Task: estimate the GGA-PBEsol result for Pb substituting for Sn (next to 4 Ag, 1 Au, 2 Cu and 3 Sn) in AuAg4CuSn4 (Pm) (25% Pb).
Answer: electronic density of states near the Fermi level (within about 0.4 eV) 0.351 states/eV per atom

Task: estimate the HSE result for the (010) surface of Ru$_{2}$Si (Pnma) (8.0 Å thin film).
Answer: work function φ 4.81 eV

Task: estimate the HSE result for neutral V$_{\mathrm{As}}$ in Hf$_{6}$GeAs$_{2}$ (P31m) (27-site supercell).
Answer: electronic density of states near the Fermi level (within about 0.4 eV) 0.397 states/eV per atom

Task: estimate the HSE result for the (110) surface of Pd$_{4}$Te (P-42$_{1}$c) (7.6 Å thin film).
Answer: electronic density of states near the Fermi level (within about 0.2 eV) 0.447 states/eV per atom